formula	space group	system	theory	remark	result
W2C	P-31m	Y_W center	RPBE on r²SCAN geometries	not checked against measurements	defect formation energy of dissolved Y, chemical potentials fixed by bulk Y and bulk W 0.24 eV
reaction Rh(EtCp)(chd)* → Rh(cyclo[CH2CHCHCHCHCH])(EtCp)* + H* on Rh(111) precovered with 7.6 O per nm²	-	1.57 nm² cell, chd: 1,3-cyclohexadiene	optB88-vdW//rev-vdW-DF2	the same calculation in rev-vdW-DF2 missed its lab check on clean surfaces' barriers; the layer has a lower arrangement that the search missed; counts from the reactant's rearranged layer; the top may be too high, as its layer is in a higher form than the reactant's; the search may have missed a lower arrangement of the layer; any barrier to entering the layer is left out	apparent activation barrier, referenced to the gas-phase reactant -1.17 eV
Hf(CH3O)4 + OH → Hf(CH3O)3(HCHO) + H2O (abstraction, gas phase)	-	-	ωB97X-D3(BJ)	-	C–H bond distance (reacting bond, first reactant) 1.10 angstrom; first-reactant Mayer bond order for the C–H bond that undergoes reaction 0.98; Hirshfeld charge of Hf in the first reactant 0.88 e; Hirshfeld partial charge on C at the reaction center of the first reactant -0.03 e
fluorinated (111)-oriented slab of bixbyite In2O3 with 3.4 × 10¹⁴ fluorine atoms per cm²	-	reaction In* + NMe3(g) → In(NMe3)* at a top In atom (originally bonded to 3 O and 3 F), 1.78 nm² supercell	RPBE//r²SCAN+rVV10	not checked against measurements; a state may be metastable	ligand-uptake reaction energy 0.43 eV
amorphous In-Ga oxide (In:Ga = 2:1)	-	O atom (bonded to 2 In and 1 Ga; to 3 In and 1 Ga without the defect; 2.98 Å from the defect) at interstitial H (charge -1; as a hydroxyl; nearest metals In at 2.8 Å, In at 2.8 Å, In at 3.0 Å, In at 3.0 Å and In at 3.2 Å)	LAK on r²SCAN geometries	such values missed their lab check; a learned potential made the glass; metals trap two of the electrons, and in HSE06 such forms are almost never as stable as charge +1; includes a lasting rearrangement of the glass	oxygen-17 quadrupolar coupling C_Q 5.37 MHz
substrate-free HfO2 film 6 cation layers thick, cut parallel to the (001) plane of the antipolar Pbca crystal	-	indices based on a 10.0 × 5.2 × 5.0 Å cell, adsorbate-free, 1 La on the Hf sublattice with 1 H interstitials per 52 Å² cell, dopants in the second cation plane from the surface	PBEsol on r²SCAN+rVV10 geometries	not checked against measurements; includes a move of the H to the surface	doping reaction energy (reactants: H2O and hexagonal La2O3, by-product: monoclinic HfO2) -0.568 eV per La; change in E_vac(dopant side) − E_vac(far side) due to doping -0.92 eV
α-Al2O3	R-3c	interstitial Pt, in the lowest form on its migration path	DFT-PBEsol	depends on the cell's size; a rival form or path lies close; not checked against measurements	relaxation volume in charge state 0 23.6 Å3
In2SeTe bilayer of GaSe-type layers in AbbA BccB stacking, the lower layer Te-In-In-Se and the upper Se-In-In-Te from the bottom	-	registry given bottom first, anions in caps	HSE06 on r²SCAN+rVV10 geometries	not checked against measurements	computed band gap 1.6 eV
BN	P6_3/mmc	layered hexagonal phase, uniaxial tensile stress along [10-10], transverse stresses relaxed	r²SCAN+rVV10	this method missed its lab check	tensile σ_ideal (first true-stress peak) 90.7 GPa; σ_ideal/E 0.103
loss of one O atom from adsorbed HCOOH to the Ir(111) surface, leaving CHOH* and O*, at a PF3 precoverage of 2.9 per nm²	-	supercell area of 1.03 nm²	RPBE//rev-vdW-DF2	-	activation barrier relative to the adsorbed reactant 1.26 eV; Ea,rev (from separately adsorbed products) 0.84 eV; change in transition-state energy from the clean surface, with both energies relative to the gas 0.18 eV
NaCl-type AlN with 12.5% Li and 25% Hf substitution on the cation sublattice	-	zero stress, one Al30Hf12Li6N48 special quasirandom structure (SQS)	DFT (LDA)	the same calculation in r2SCAN+rVV10 missed its lab check	energy difference from the wurtzite phase, E − E_wurtzite -10.0 meV per formula unit
Sr,Ta co-doped antipolar orthorhombic Pbca Hf0.5Zr0.5O2 with 3.12% Sr and 6.25% Ta on the cation sites	-	zero stress, one Zr15Hf14Ta2SrO64 special quasirandom structure (SQS)	DFT (LDA)	not checked against measurements	relative energy (polar Pca2_1 phase = 0) -16.9 meV per formula unit
Pd2Si	P-62m	Cl_i diffusion, Cl kicks out Pd and takes its lattice site en route	PBEsol on rescaled r²SCAN geometries	not checked against measurements; the whole cell distorts at a saddle, so it may depend much on the cell's size; the small cell strains the saddle, raising its energy; the barrier within one plane is at rougher settings; one hop wasn't confirmed by a DFT saddle, so a barrier may be higher; a lower path may have been missed	activation energy for migration in the (001) plane neglecting zero-point energy 2.28 eV; energy barrier to diffusion parallel to the (001) plane with zero-point vibrational energy from r2SCAN 2.28 eV
diffusion of the interstitial C in bulk fluorite CoSi2	-	-	RPBE	not checked against measurements; the defect's lowest form includes an antisite, and might come apart; some host atoms leave their sites in the lowest form	migration energy barrier 1.18 eV
Si-Sn bond breaking by HF2⁻(aq) in SiGeSn modeled as a SiH2(OH)-SnH3 cluster	-	adduct-free direct alternative to the lowest reaction path identified, at 1 M etchant with 3 more explicit waters	LC-ωPBE-D3(BJ)/SMD//B3LYP-D4	this method missed its lab check	largest free energy barrier at 25 °C measured from the reactants or any preceding minimum 61.3 kJ mol⁻¹
low-density SiO2 glass	-	reaction Si-O + H2 → Si-H + H-O of one molecule with one Si-O bond, attack at the Si of one SiO4 unit, 1.62 Å bond taken as typical, leaving O shared by 2 Si with a bridging angle of 129°	r²SCAN+rVV10	the glass is a bond-switching model	zero-point energy correction to the pre-reaction complex energy (relative to the free gas and the empty glass) 0.05 eV; zero-point energy correction to the transition-state energy relative to the free gas and the empty glass 0.13 eV; zero-point contribution to the energy of reaction (referenced to the isolated molecule and pristine glass) 0.25 eV
F-terminated m-ZrO2(-111) (18.0 F nm⁻²)	-	reaction Zr* + 4 F* + NMe3(g) → Zr vacancy + ZrF4(NMe3)(g) at a top Zr atom (originally bonded to 6 F; already out on the surface, 6.4 Å from its lattice site), on a reconstructed surface, cell area 1.33 nm²	r²SCAN+rVV10	not checked against measurements; the surface has many rebuilt forms, and lower ones may exist; the surface is metastable, as it has a lower form	overall reaction energy, normalised to the number of atoms removed 1.30 eV
V_O–N complex near the a-HfO2/a-SiO2 interface, model 2	-	at a depth of 1.0 Å in amorphous HfO2 from interface 1	HISS	one site in one model; a metastable level in HSE06; includes a wider rearrangement of the stack; the same calculation in HSE06 missed its lab check	trap energy ET − EV for the +3/+2 transition, with respect to the a-HfO2 valence band 2.23 eV
RhSi	Pnma	dissolved Pt, rich limits set by the pure elements or spontaneous vacancies, ignoring other compounds	PBEsol on r²SCAN geometries	the same calculation in r2SCAN missed its lab check; this route is in doubt	equilibrium Ea for Si-vacancy-assisted diffusion from the ground-state site, Rh-rich 2.94 eV; Si-rich equilibrium activation enthalpy of diffusion via V_Si, with its most stable site as the zero of energy 8.25 eV
strontium-doped tetragonal Hf0.25Zr0.75O2 (space group P42/nmc) with Sr on 6.25% of its cation sites and compensating vacancies on 3.12% of its O sites	-	zero stress, one Zr23Hf7Sr2O62 special quasirandom structure (SQS)	r²SCAN+rVV10	not checked against measurements; the tetragonal cell is distorted, and is tetragonal only on average; nearer to cubic than to tetragonal	bulk modulus (Voigt–Reuss–Hill average) 205 GPa; Hill-averaged shear modulus 88 GPa
wurtzite GaN	P63mc	In on Ga's site next to Mg on Ga's site, charge 0, spin 1/2, about C1 symmetry, nucleus: N with 2 Ga at 1.89 Å, 1 Mg at 2.03 Å and 1 In at 2.07 Å, 3.24 Å from the atom with the most spin	DFT-HSE06	may not be the lowest state of this charge; the cell is far too small for this state; sensitive to the k-mesh	isotropic part of the nitrogen-14 hyperfine tensor 1.01 MHz; ¹⁴N anisotropic hyperfine constant b (A∥ = a + 2b) 2.18 MHz; quadrupolar coupling constant CQ for nitrogen-14 -1.88 MHz; quadrupole asymmetry parameter 0.27; net unpaired spin inside the atomic Voronoi polyhedron 0.041 electrons; local s-channel spin population (PAW-sphere projection) 0.001 electrons
Re	P63/mmc	-	DFT-r2SCAN	not checked against measurements	area-normalised bulk conductance in the ballistic limit ([11-20] direction, 300 K) 1.11 ×10¹⁵ S/m²
amorphous In-Ga oxide (In:Ga = 3:1)	-	In atom (neighbours O at 2.10, 2.10, 2.21, 2.27 and 2.50 Å; H at 1.84 Å; nearest metal Ga at 3.10 Å; 1.84 Å from the defect) at interstitial H (charge -1; as H on metal; nearest metals In at 1.8 Å, In at 2.3 Å, Ga at 2.4 Å, Ga at 2.6 Å and Ga at 2.9 Å)	DFT-r2SCAN	not checked against measurements; a learned potential made the glass; it may ionize in a larger cell; usually not the lowest form at this charge; without the cell's charged background, about 0.2 eV higher per unit of positive charge; with the core hole its sign may differ	In 1s binding energy shift without final-state effects, relative to the In average in the defect-free film -0.38 eV; In 1s binding energy shift in the initial-state approximation, relative to the same atom without the defect -0.17 eV
a-InGaO (In:Ga = 1:1)	-	O atom (bonded to 2 In and 1 Ga; 3.64 Å from the defect) at interstitial H (charge +1; as a hydroxyl; nearest metals Ga at 2.5 Å, In at 2.6 Å, In at 2.9 Å, Ga at 3.1 Å and Ga at 3.2 Å)	LAK on r²SCAN geometries	such values missed their lab check; a learned potential made the glass	oxygen-17 quadrupolar coupling C_Q 3.07 MHz
rock-salt MgO	-	N_O-Li_Mg complex, charge 0, spin 1, about C2v symmetry, nucleus: Mg with 5 O at 2.03 to 2.12 Å and 1 N at 2.19 Å, 2.19 Å from the atom with the most spin, mean of 4 alike	DFT-HSE06	-	net unpaired spin inside the atomic Voronoi polyhedron 0.007 electrons; local s-channel spin population (PAW-sphere projection) -0.001 electrons; d contribution to the site's PAW-sphere spin magnetisation 0.002 electrons
Mo(110) (clean surface)	-	Cl atom (bonded to Al, and to Mo of the surface) of intact adsorbed AlMeCl2, areal coverage of 0.89 per square nanometer	RPBE ΔSCF on r²SCAN+rVV10 geometries	its lab check passed, but had no case like this; at best metastable, as a reacted form is lower	EB(Cl 2p3/2) (EF = 0, calibrated to one experimental line) 198.95 eV
Co diffusion along the coincidence interface of Cu(111) with C-terminated 3C-SiC(-1-1-1)	-	matched at 13:9 surface cells, rotated by 13.9°, SiC strained by -1.4% and -1.4%	RPBE	the same calculation in r2SCAN missed its lab check; an idealized interface	energy of substitutional Co relative to the lowest-energy Co configuration there 0.00 eV; energy difference between the substitutional Co–vacancy pair on Cu sites and the most stable state of Co there 0.44 eV
TaC	Fm-3m	free-standing (111) nanofilm (thickness 1.16 nm), 9-atomic-layer slab with two Ta-terminated surfaces	RPBE on rescaled r²SCAN geometries	not checked against measurements	per-atom excess energy E_exc vs. bulk (0 K, extra atoms vs. Ta metal) 0.215 eV/atom; surface energy per nominal area at 0 K (excess atoms referenced to Ta metal) 1.77 J m-2
H-terminated Si(100)-(2×1) (one H per dimer atom)	-	band of the bend of CH bonded to two C (the 5th highest in wavenumber of 7 such; 2 modes per cell) at the reacting site after the step Si-H* + CoCp2 → Si-C5H5* + CoH(C5H5), 1.2 nm² surface cell	r²SCAN+rVV10	the product may have lower forms	lowest harmonic frequency in the band 922 cm-1; highest harmonic frequency in the band 943 cm-1
amorphous In-Ga-Zn oxide (In:Ga:Zn = 1:1:2)	-	In atom (bonded to 6 O; 2.65 Å from the defect) at interstitial H (charge +1; as a hydroxyl; nearest metals Zn at 2.4 Å, In at 2.6 Å, In at 2.7 Å, Zn at 2.9 Å and Zn at 3.0 Å)	HSE06 on r²SCAN geometries	such values missed their lab check, which had only other elements; a learned potential made the glass	¹¹⁵In quadrupolar coupling constant C_Q 221 MHz
Ni2Si	Pnma	lanthanum diffusion via vacancies, at a Ni lattice site with a paired Ni vacancy, cell axes ordered b < a < c	PBEsol on r²SCAN geometries	not checked against measurements; the whole cell distorts, so it may depend on the cell's size; activation energies built on it missed their lab check	diffusion barrier along [010] 2.49 eV; upper bound on the migration barrier for three-dimensional diffusion 2.49 eV; E_saddle,max (solute hops) − E_min (solute–vacancy pair) 2.46 eV
single Ir adatom on diamond(111) with one H on each top C atom	-	-	HSE06+D3(BJ)//r²SCAN+rVV10	the same calculation in r2SCAN+rVV10 missed its lab check on metal adatoms; it has partly or wholly broken a bond of the surface	energy of adsorption from the free atom (negative for stable adsorption) -2.110 eV